Computed values

SevenNet-l3i5 (machine-learned potential) gives Ag2CdIn (Pmm2) a formation energy from the elements of -0.04 eV atom⁻¹.

DFT-r2SCAN predicts that Heusler InAg₂Li (+1% uniaxial deformation along [111]) has a density of electronic states g(E) within roughly 0.2 eV on either side of the Fermi level of 0.268 states/eV per atom, a mean carrier speed at the Fermi energy of 12.89 10⁵ m/s, an energy relative to the unstrained structure of 0.512 meV/atom and a uniaxial stress σ (positive in tension) of 1.083 GPa.

WC gives CuCo₅ (P3̄m1) (biaxially strained by +1.6% in the (0001) plane) a theoretical band gap of 0.00 eV.

DFT-PBEsol predicts that WHfO₅ (Cm) (biaxially strained by +1% in the (100) plane) has a lattice parameter a of 13.10 Å, a lattice parameter b of 3.873 Å, a unit cell dimension c of 3.943 Å, a theoretical density of 7.345 g/cc, an average nearest-neighbour interatomic distance of 1.892 Å and a shortest W–neighbor distance in the first coordination shell of 1.774 Å.

DFT-PBEsol predicts that an isolated sheet of PbSn₃S₂Se₂ (in-plane εxx = εyy = -1.5%) has an energy relative to the unstrained structure of 4.249 meV/atom and an avg. in-plane σ2D (tension > 0) of -1.019 N/m.

PET-OMAD-S (machine-learned potential) predicts that Al₂PSb (R3m) (biaxially strained by -2.4% in the (112̄0) plane) has an energy relative to the unstrained structure of 10.70 meV/atom and a mean biaxial stress (tension positive) of -2.979 GPa.

DFT-r2SCAN predicts that Al5InN6 (P31m) has a V/N of 11.1 Å3/atom.

PET-OMat-S (machine-learned potential) gives TiZrHf₂O₈ (Cmmm) (biaxially strained by +2.4% in the (010) plane) an energy relative to the unstrained structure of 21.89 meV/atom and a mean biaxial stress (tension positive) of 11.34 GPa.